Computed values

crystal & space group & case & theory & remark & maximum zone-center phonon frequency (no LO-TO splitting) [cm^-1] \\
\hline
Fe1 Pt5 Zn4 & P4/mmm & - & rVV10 & without LO-TO splitting & 239 \\
C20H14F4O4 & P-1 & at 0.5 GPa & CHGNet 0.3.0+D3(BJ) (machine-learned potential) & without LO-TO splitting & 3373 \\
As4 Sn3 & P-43m & - & r2SCAN & without LO-TO splitting & 224 \\
Ta7Ge & Pm-3 & - & PBEsol & without LO-TO splitting & 231 \\
Ge1 Hf1 Si1 W1 & P2$_{1}$/m & - & PET-OMat-S (machine-learned potential) & doubtful: it relaxed to a cell whose proportions differ from the given one's by over 8%; without LO-TO splitting & 427 \\
NbRu2RhAl2 & P4mm & - & PET-OMat-S (machine-learned potential) & without LO-TO splitting & 375 \\
K1 Li3 S2 & R-3m & - & vdW-DF-C09 & without LO-TO splitting & 483 \\
B2 In1 Sb3 & Imm2 & - & PET-OMat-S (machine-learned potential) & without LO-TO splitting & 529 \\
Cd2 Se3 Te2 Zn3 & R3m & - & Stillinger-Weber (force field) & without LO-TO splitting & 310 \\
Li1 Mg1 P1 & P4/nmm & - & HSE06 & without LO-TO splitting & 462 \\
Al1 Co1 Cu2 O4 & P-3m1 & - & CHGNet 0.3.0 (machine-learned potential) & without LO-TO splitting & 659 \\
Co1 Cs5 O2 S1 & P4/mmm & - & PET-OMat-S (machine-learned potential) & without LO-TO splitting & 659 \\
Au1 Ga1 Pd1 Pt1 & P4mm & - & PBEsol & without LO-TO splitting & 222 \\
P1 Ru2 Si1 Sr1 & I4mm & - & PET-OMat-S (machine-learned potential) & without LO-TO splitting & 378 \\
As1 Nb1 Ti1 & P4/nmm & - & PBEsol & without LO-TO splitting & 282 \\
TaIr7 & Fm-3m & - & GFN1-xTB (tight binding) & without LO-TO splitting & 152 \\